Calculated properties

PuPbAg2Br8 [P-1]
functional: r2SCAN+rVV10 shifted to the HSE06 gap
refractive index for 589 nm light polarised at an angle of 26° to the a-axis: 2.08
refractive index at 589 nm for light polarized at 45° to b: 2.10
RI at 589 nm (23° from the c axis): 2.27

KNpO3 [Pnma]
functional: r2SCAN shifted to the HSE06 gap
n_a(589 nm): 2.23
refractive index along the b axis at 589 nm: 2.31
c-axis refractive index at 589 nm: 2.24

Sr2CuWO6 (strontium copper tungstate) [C2/m]
functional: r2SCAN shifted to the HSE06 gap
refractive index at 589 nm for light polarized almost perpendicular to the bc plane: 2.03
refractive index along the b axis at 589 nm: 2.18
RI at 589 nm (3° from the c axis): 2.20

C24H28Ni2 [P-1]
functional: r2SCAN+rVV10 shifted to the HSE06 gap
refractive index at 589 nm for light polarized at 10° to b: 1.82
refractive index for 589 nm light polarised at an angle of 46° to the a-axis: 1.83
RI at 589 nm (41° from the c axis): 2.68

K2BiWO8P [Ibca]
functional: r2SCAN shifted to the HSE06 gap + spin-orbit coupling
n_a(589 nm): 1.83
refractive index along the b axis at 589 nm: 1.86
c-axis refractive index at 589 nm: 1.83

Rb2RuBr4F2 [C2/m]
functional: r2SCAN+rVV10 shifted to the HSE06 gap
refractive index for 589 nm light polarised at an angle of 48° to the a-axis: 1.75
refractive index along the b axis at 589 nm: 2.02
RI at 589 nm (10° from the c axis): 2.04

SrRbI2Cl [P4/mmm]
functional: r2SCAN shifted to the HSE06 gap + spin-orbit coupling
ordinary-ray index of refraction at a wavelength of 589 nm: 1.77
c-axis refractive index at 589 nm: 1.72

KNaV4O9·2H2O [C2/c]
functional: r2SCAN+U shifted to the HSE06 gap
refractive index at 589 nm for light polarized almost perpendicular to the bc plane: 1.71
RI at 589 nm (5° from the c axis): 1.73
refractive index along the b axis at 589 nm: 1.92

NpBa2Se4 [Pbam]
functional: r2SCAN+rVV10 shifted to the HSE06 gap
n_a(589 nm): 2.52
refractive index along the b axis at 589 nm: 2.63
c-axis refractive index at 589 nm: 2.65

WLi4O5 [P-1]
functional: r2SCAN shifted to the HSE06 gap
refractive index at 589 nm for light polarized at 52° to b: 2.01
refractive index at 589 nm for light polarized at 46° to b: 2.03
refractive index for 589 nm light polarised at an angle of 35° to the a-axis: 2.11

AuGeAs [C2]
functional: r2SCAN shifted to the HSE06 gap
refractive index for 589 nm light polarised at an angle of 45° to the a-axis: 4.42
RI at 589 nm (17° from the c axis): 5.54
refractive index along the b axis at 589 nm: 5.39

Cu2MnAs2O8 [P-1]
functional: r2SCAN+U shifted to the HSE06 gap
refractive index for 589 nm light polarised at an angle of 41° to the a-axis: 2.04
refractive index at 589 nm for light polarized at 17° to b: 2.09
RI at 589 nm (47° from the c axis): 2.17

Sr3Na2Br8 [C2/m]
functional: r2SCAN+rVV10 shifted to the HSE06 gap
refractive index at 589 nm for light polarized almost perpendicular to the bc plane: 1.71
refractive index along the b axis at 589 nm: 1.72
RI at 589 nm (6° from the c axis): 1.72

Li2GaH5 [I41/amd]
functional: r2SCAN shifted to the HSE06 gap
ordinary-ray index of refraction at a wavelength of 589 nm: 1.84
c-axis refractive index at 589 nm: 1.87

Hg2Na2PoO6 [C2/m]
functional: r2SCAN shifted to the HSE06 gap
refractive index for 589 nm light polarised at an angle of 26° to the a-axis: 1.97
refractive index along the b axis at 589 nm: 1.98
RI at 589 nm (22° from the c axis): 2.26

TaBiCa2O6 [P21/m]
functional: r2SCAN shifted to the HSE06 gap + spin-orbit coupling
refractive index along the b axis at 589 nm: 2.36
refractive index for 589 nm light polarised at an angle of 29° to the a-axis: 2.41
RI at 589 nm (30° from the c axis): 2.46

MnMgLa2O6 [C2/m]
functional: r2SCAN+U shifted to the HSE06 gap
refractive index for 589 nm light polarised at an angle of 51° to the a-axis: 2.24
refractive index at 589 nm for light polarized at 37° to b: 2.24
RI at 589 nm (3° from the c axis): 2.27

CdMgTeSe [I212121]
functional: r2SCAN+rVV10 shifted to the HSE06 gap
n_a(589 nm): 2.60
refractive index along the b axis at 589 nm: 2.60
c-axis refractive index at 589 nm: 2.59

SnPb2Cl6 [P42/mnm]
functional: r2SCAN+rVV10 shifted to the HSE06 gap
ordinary-ray index of refraction at a wavelength of 589 nm: 2.14
c-axis refractive index at 589 nm: 2.13

KPtAtO6 [P312]
functional: r2SCAN shifted to the HSE06 gap
ordinary-ray index of refraction at a wavelength of 589 nm: 3.39
c-axis refractive index at 589 nm: 2.03

FeSr2O4 [P21/c]
functional: r2SCAN+U shifted to the HSE06 gap
refractive index at 589 nm for light polarized nearly perpendicular to the ab plane: 2.04
refractive index along the b axis at 589 nm: 2.18
refractive index for 589 nm light polarised at an angle of 7° to the a-axis: 2.26

ZrBi2SrO6 [R3]
functional: r2SCAN shifted to the HSE06 gap + spin-orbit coupling
ordinary-ray index of refraction at a wavelength of 589 nm: 2.41
c-axis refractive index at 589 nm: 2.32

MgCaK2Sb2 [P-4m2]
functional: r2SCAN+rVV10 shifted to the HSE06 gap
ordinary-ray index of refraction at a wavelength of 589 nm: 3.16
c-axis refractive index at 589 nm: 3.05

KSnMoF6 [P3]
functional: r2SCAN+U shifted to the HSE06 gap
ordinary-ray index of refraction at a wavelength of 589 nm: 1.76
c-axis refractive index at 589 nm: 1.68

Mo2CaO4 [Pmmn]
functional: r2SCAN+U shifted to the HSE06 gap
n_a(589 nm): 2.42
refractive index along the b axis at 589 nm: 2.19
c-axis refractive index at 589 nm: 2.43

GaSrF5 [P212121]
functional: r2SCAN shifted to the HSE06 gap
n_a(589 nm): 1.47
refractive index along the b axis at 589 nm: 1.47
c-axis refractive index at 589 nm: 1.48

CdLiKO2 [C2/m]
functional: r2SCAN shifted to the HSE06 gap
RI at 589 nm (14° from the c axis): 1.83
refractive index along the b axis at 589 nm: 1.96
refractive index for 589 nm light polarised at an angle of 24° to the a-axis: 1.99

BiPm2K3Se6 [C2/m]
functional: r2SCAN+rVV10 shifted to the HSE06 gap
refractive index at 589 nm normal to the ab plane: 2.50
refractive index along the b axis at 589 nm: 2.76
n_a(589 nm): 2.76

Cr2Zn2O7 [Cm]
functional: r2SCAN+U shifted to the HSE06 gap
refractive index along the b axis at 589 nm: 2.44
RI at 589 nm (27° from the c axis): 2.48
refractive index for 589 nm light polarised at an angle of 10° to the a-axis: 2.65

C7H10OS4Si [P-1]
functional: r2SCAN+rVV10 shifted to the HSE06 gap
refractive index for 589 nm light polarised at an angle of 47° to the a-axis: 1.73
RI at 589 nm (10° from the c axis): 1.98
refractive index for 589 nm light polarised at an angle of 44° to the a-axis: 2.02

BaNaAsS3 [P21/c]
functional: r2SCAN+rVV10 shifted to the HSE06 gap
RI at 589 nm (16° from the c axis): 2.24
refractive index along the b axis at 589 nm: 2.42
refractive index for 589 nm light polarised at an angle of 31° to the a-axis: 2.48

C12H20OS4 [P-1]
functional: r2SCAN+rVV10 shifted to the HSE06 gap
refractive index for 589 nm light polarised at an angle of 32° to the a-axis: 1.70
refractive index at 589 nm for light polarized at 39° to b: 1.81
RI at 589 nm (29° from the c axis): 1.91